| Compound | Theory | Remark | Shortest I–Al bond length between adsorbate and surface [angstrom] | Internal I-I bond length of the adsorbate [angstrom] |
|---|---|---|---|---|
| I2 adsorbed on Al-terminated D023-ZrAl3(110) | rev-vdW-DF2 | some starts fell apart, so it may be short-lived | 2.77 | 3.09 |